DFT results

crystal, symmetry, system, method, remark, result
C1 Si1, #216, "B_C at the Si core of the 90° Shockley partial dislocation, Burgers vector 1/6⟨112⟩, line along ⟨110⟩, glide plane (111), core structure: glide set, with the double-period reconstruction, one defect per 12.3 Å of line", HSE06 on r2SCAN geometries, the same calculation in r2SCAN missed its lab check in Si, "binding energy to the dislocation (positive = attractive) for a mid-gap Fermi level, charge state +1 at the core and -1 in the bulk 1.78 eV; binding energy to the dislocation in charge state +1 (positive = attractive) 3.21 eV; binding energy to the dislocation in charge state -1 (positive = attractive) 1.05 eV"
As1 Ga1, #216, "B substituting for Ga at the Ga core of a 30° Shockley partial, Burgers vector 1/6⟨112⟩, line along ⟨110⟩, glide plane (111), core structure: glide set, with its core atoms paired along the line, one defect per 16.0 Å of line", r2SCAN, this method missed its lab check in Si, binding energy to the dislocation in charge state 0 (positive = attractive) 0.37 eV